{"compound": "UFe4Al8", "space_group": "I4/mmm", "method": "PBEsol", "electrical resistivity at 300 K [μΩ-cm]": 54.0}